compound, space group, case, functional, minimum site-exchange energy of two unlike atoms [eV]
cubic Ni₂Zn₃Si, No. 227, elements: metals, r2SCAN, 1.09
B2 ruthenium monosilicide, -, elements: metals, r2SCAN, 3.76
orthorhombic In₃SbSe₃, No. 62, -, r2SCAN+rVV10, 2.21
tetragonal Ti₃Ge, No. 86, elements: metals, r2SCAN, 2.95